Computed values

| compound | system | functional | remark | hole injection barrier from the electrode Fermi level into the oxide valence band [eV] |
|---|---|---|---|---|
| a stack of amorphous Al2O3 between W(110) electrodes | interface 2 | r2SCAN | one small model of the interface; the same calculation in HSE06 failed its lab check on electron barriers | 3.25 |
| amorphous HfO2 film with TiN(001) top and bottom electrodes | interface 2 | HSE06 | one small model of the interface; this method failed its lab check on electron barriers | 4.55 |